a calculation of effective masses (r2SCAN on HSE06's structure, without spin-orbit coupling) predicts that boron nitride (R3m) has a magnitude of the exchange splitting of the conduction band edge of 0.00 eV, a vertical energy gap from the conduction band edge to the next band up of 1.59 eV, a minimum energy spacing between the highest and second-highest valence bands near the band edge of 0.00 eV, a hole effective mass in the lightest direction of 0.73 m₀, a hole effective mass in the heaviest direction of 1.30 m₀ and a magnitude of the exchange splitting of the valence band edge of 0.00 eV.
a calculation of effective masses (r2SCAN on HSE06's structure, without spin-orbit coupling) predicts that Li2AlBS4 (I-4) has a magnitude of the exchange splitting of the conduction band edge of 0.00 eV, a vertical energy gap from the conduction band edge to the next band up of 1.82 eV, a minimum energy spacing between the highest and second-highest valence bands near the band edge of 0.26 eV, a hole effective mass in the lightest direction of 1.00 m₀, a hole effective mass in the heaviest direction of 1.23 m₀ and a magnitude of the exchange splitting of the valence band edge of 0.00 eV.
a calculation of effective masses (r2SCAN on HSE06's structure, without spin-orbit coupling) predicts that SnGeSiO6 (P42nm) has a magnitude of the exchange splitting of the conduction band edge of 0.00 eV, a vertical energy gap from the conduction band edge to the next band up of 2.37 eV, a minimum energy spacing between the highest and second-highest valence bands near the band edge of 0.41 eV, a hole effective mass in the lightest direction of 1.32 m₀, a hole effective mass in the heaviest direction of 1.98 m₀ and a magnitude of the exchange splitting of the valence band edge of 0.00 eV.
DFT-r2SCAN predicts that ordered SrSmGa0.75Al0.25O4 (Cm) has a magnitude of the exchange splitting of the conduction band edge of 0.00 eV, a vertical energy gap from the conduction band edge to the next band up of 0.36 eV, a minimum energy spacing between the highest and second-highest valence bands near the band edge of 0.00 eV, a hole effective mass in the lightest direction of 6.97 m₀, a hole effective mass in the heaviest direction of 18.2 m₀ and a magnitude of the exchange splitting of the valence band edge of 0.00 eV.
a calculation of effective masses (r2SCAN on HSE06's structure, without spin-orbit coupling) predicts that BeBCN3 (P63/m) has a magnitude of the exchange splitting of the conduction band edge of 0.00 eV, a vertical energy gap from the conduction band edge to the next band up of 0.55 eV, a minimum energy spacing between the highest and second-highest valence bands near the band edge of 0.00 eV, a hole effective mass in the lightest direction of 0.97 m₀, a hole effective mass in the heaviest direction of 35.65 m₀ and a magnitude of the exchange splitting of the valence band edge of 0.00 eV.